At the r2SCAN level, hexagonal LuTeH [P6̄m2] (remark: doubtful) shows an electron band mass of 0.29 m0.
At the MS2 level, cubic LiZrIrGe [F4̄3m] shows an electron band mass of 0.48 m0.
At the LDA level, tetragonal MgAs₂ [I4₁22] shows an electron band mass of 0.12 m0.
At the r2SCAN+D3(BJ)-ATM level, tetragonal ScAuF₄ [P4/mmm] shows an electron band mass of 0.63 m0.
At the r2SCAN+D3(BJ) level, tetragonal BeCa₃O₄ [I4̄2m] shows an electron band mass of 0.45 m0.
According to r2SCAN, orthorhombic B₄PAs₂Sb [Pmm2] has an electron band mass of 0.29 m0.
According to PBEsol, monoclinic Ag₂H₆N₂IBr [Pm] has an electron band mass of 0.39 m0.
According to rev-vdW-DF2, Ti2Pt2GePb [R3m] has an electron band mass of 0.75 m0.
According to SCAN, LaBiIn2O6 [Imm2] has an electron band mass of 0.85 m0.
At the LDA level, monoclinic Mg₃HfZrTiN₆ [C2] (remark: doubtful) shows an electron band mass of 0.38 m0.
At the vdW-DF3-opt1 level, trigonal SrPtTeO₆ [P312] shows an electron band mass of 0.73 m0.
At the TM level, cubic MgZrIrAl [F4̄3m] shows an electron band mass of 1.27 m0.
At the vdW-DF-cx level, Al2AsPSe6Te2 [P1] shows an electron band mass of 0.83 m0.
According to HSE06, monoclinic Ca₂LaTaO₆ [C2/m] has an electron band mass of 0.73 m0.
According to r2SCAN, tetragonal RbLiCaSe₂ [I4̄m2] has an electron band mass of 0.31 m0.
According to r2SCAN, cubic MgTiIrIn [F4̄3m] has an electron band mass of 1.95 m0.